DFT results

| compound | symmetry | functional | remark | result |
|---|---|---|---|---|
| Ti$_2$Co$_2$Zn | #127 | r2SCAN meta-GGA | - | mean local plus induced spin moment per Co atom 0.41 Bohr magnetons |
| Tm$_2$ReB$_6$ | #55 | r2SCAN meta-GGA | 4f levels left out | computed band gap in the presence of spin-orbit coupling 0.00 eV |
| CaYGa$_4$ | #119 | r2SCAN meta-GGA | - | ΔH$_f$ -0.64 eV/atom |
| Pd$_3$Bi$_2$Se$_2$ | #199 | r2SCAN meta-GGA | - | n(Se 4p) per atom summed over filled states 4.4; occupied Se 4p band center relative to the Fermi level -3.62 eV |
| La$_5$GaAl$_2$ | #140 | r2SCAN meta-GGA | - | magnetic polarization J 0.005 T; spin polarization ratio at the Fermi level 18 % |
| TaO(PO$_4$) | #9 | r2SCAN meta-GGA | - | shear modulus 55.7 GPa; E 136 GPa; ν 0.22; ρ 5.45 g/cc; hydrostatic bulk modulus 49.1 GPa; universal anisotropy 4.6 |
| GdInCl$_6$ | #5 | r²SCAN+rVV10 | - | n(Gd 5d) per atom summed over filled states 1.6; n(Gd 4f) per atom summed over filled states 7.1; Gd 4f-band center vs. VBM (occupied states) -3.05 eV; n(In 5s) per atom summed over filled states 0.8; In 5s-band center vs. VBM (occupied states) -5.80 eV; n(In 5p) per atom summed over filled states 1.4 |
| YNpAs$_2$ | #123 | r2SCAN meta-GGA | - | electric field gradient V$_{zz}$ at Y -0.19 ×10²¹ V/m²; Y-site field-gradient asymmetry parameter 0.61 |